{"formula": "tetragonal HgInCl", "sg": "I4/mmm, tetragonal", "xc": "r2SCAN+rVV10", "electronic DOS in a window of about ±0.4 eV centered on the Fermi energy [states/eV per atom]": 0.073}